Simulation summary

amorphous phase of In-Ga-Zn-O with 5:1:6 cation stoichiometry, Zn atom (bonded to 5 O; 3.85 Å from the defect) at interstitial H (charge -1; as a hydroxyl; nearest metals Zn at 2.6 Å, In at 2.7 Å, Ga at 2.8 Å, In at 2.9 Å and In at 2.9 Å)
functional: r2SCAN meta-GGA
remark: such values missed their lab check; a learned potential made the glass; it may ionize in a larger cell; metals trap two of the electrons, and in HSE06 such forms are almost never as stable as charge +1
nuclear quadrupole coupling constant C_Q of ⁶⁷Zn: 22.1 MHz
EFG asymmetry parameter η: 0.41

amorphous In-Ga-Zn oxide (In:Ga:Zn = 1:1:2), Zn atom (bonded to 4 O; 3.23 Å from the defect) at an O vacancy with one H 3.4 Å away (charge -1; as H on metal; the missing O was bonded to 1 Ga and 3 Zn; the metals nearest to the vacant site are Zn at 1.5 Å, Ga at 1.6 Å, Zn at 2.8 Å, Zn at 3.3 Å and Zn at 3.4 Å)
functional: HSE06 on r²SCAN geometries
remark: such values missed their lab check; a learned potential made the glass; metals trap two of the electrons, and in HSE06 such forms are almost never as stable as charge +1; the sign means little, as η is near 1
nuclear quadrupole coupling constant C_Q of ⁶⁷Zn: 18.4 MHz

a-GaZnO (Ga:Zn = 1:2), Zn atom (with a share of the trapped electrons; neighbours O at 1.96, 2.03 and 2.06 Å; nearest metal Zn at 2.40 Å; 1.92 Å from the defect) at an O vacancy holding one H (charge -1; as H on metal; the missing O was bonded to 1 Ga and 3 Zn; nearest metals Zn at 1.8 Å, Zn at 1.9 Å, Zn at 1.9 Å, Ga at 2.3 Å and Zn at 3.2 Å)
functional: LAK on r²SCAN geometries
remark: such values missed their lab check; a learned potential made the glass; metals trap two of the electrons, and in HSE06 such forms are almost never as stable as charge +1
nuclear quadrupole coupling constant C_Q of ⁶⁷Zn: -19.0 MHz
EFG asymmetry parameter η: 0.74

a-InZnO (In:Zn = 1:5), Zn atom (bonded to 4 O; 3.85 Å from the defect) at an O vacancy with one H 2.2 Å away (charge -1; as H on metal; the missing O was bonded to 4 Zn; the metals nearest to the vacant site are Zn at 1.6 Å, Zn at 1.6 Å, Zn at 1.9 Å, Zn at 2.3 Å and Zn at 3.4 Å)
functional: r2SCAN meta-GGA
remark: such values missed their lab check; a learned potential made the glass; it may ionize in a larger cell; metals trap two of the electrons, and in HSE06 such forms are almost never as stable as charge +1
nuclear quadrupole coupling constant C_Q of ⁶⁷Zn: 25.5 MHz
EFG asymmetry parameter η: 0.64

amorphous phase of In-Ga-Zn-O with 4:1:1 cation stoichiometry, Zn atom (bonded to 5 O; to 6 O without the defect; 2.55 Å from the defect) at an O vacancy with one H 3.7 Å away (charge -1; as H on metal; the missing O was bonded to 4 In; the metals nearest to the vacant site are Ga at 1.7 Å, In at 1.7 Å, In at 1.8 Å, In at 3.2 Å and Zn at 3.6 Å)
functional: HSE06 on r²SCAN geometries
remark: such values missed their lab check; a learned potential made the glass; it may ionize in a larger cell; metals trap two of the electrons, and in HSE06 such forms are almost never as stable as charge +1
nuclear quadrupole coupling constant C_Q of ⁶⁷Zn: 17.9 MHz

amorphous phase of In-Ga-Zn-O with 2:1:3 cation stoichiometry, Zn atom (bonded to 4 O; 2.83 Å from the defect) at an O vacancy holding two H (charge +2; as one H on metal and a hydroxyl; the missing O was bonded to 2 In and 2 Zn; nearest metals In at 2.1 Å, In at 2.2 Å, Zn at 2.6 Å, Zn at 3.1 Å and Zn at 3.2 Å)
functional: HSE06 on r²SCAN geometries
remark: such values missed their lab check; a learned potential made the glass
nuclear quadrupole coupling constant C_Q of ⁶⁷Zn: 15.6 MHz

amorphous In-Ga-Zn oxide (In:Ga:Zn = 1:1:4), Zn atom (bonded to 5 O; 3.40 Å from the defect) at an O vacancy holding one H (charge -1; as H on metal; the missing O was bonded to 1 Ga and 2 Zn; nearest metals Ga at 1.6 Å, Zn at 1.7 Å, Zn at 2.3 Å, Zn at 3.1 Å and Zn at 3.2 Å)
functional: LAK on r²SCAN geometries
remark: such values missed their lab check; a learned potential made the glass; metals trap two of the electrons, and in HSE06 such forms are almost never as stable as charge +1
nuclear quadrupole coupling constant C_Q of ⁶⁷Zn: -20.3 MHz

a-InZnO (In:Zn = 1:2), Zn atom (bonded to 4 O and 1 H; to 4 O without the defect; 1.69 Å from the defect) at interstitial H (charge -1; as H on metal; nearest metals Zn at 1.6 Å, Zn at 1.7 Å, Zn at 3.2 Å, Zn at 3.2 Å and Zn at 3.2 Å)
functional: r2SCAN meta-GGA
remark: such values missed their lab check; a learned potential made the glass; usually not the lowest form at this charge
nuclear quadrupole coupling constant C_Q of ⁶⁷Zn: -17.0 MHz
EFG asymmetry parameter η: 0.79